| compound | space group | theory | result |
|---|---|---|---|
| BaAl$_2$B$_2$O$_7$ | R32, #155 | r²SCAN | ε$_s$ 6 |
| BaMg2AgZn | I4mm | vdW-DF | theoretical bandgap energy 0.0 eV |